{"formula": "ordered In0.25Al0.75N", "sg": "Cm, #8", "case": "uniaxial strain ∥ [010]: +3%", "xc": "GGA-PBEsol", "mh* (harmonic average over directions) [m₀]": 1.082, "energy difference ΔE with respect to the unstrained lattice [meV per atom]": 7.947, "uniaxial tensile stress (negative in compression) [GPa]": 7.292}
{"formula": "Ga4YN5", "sg": "R-3m, #166", "xc": "GGA-PBEsol", "remark": "doubtful", "mh* (harmonic average over directions) [m₀]": 0.948}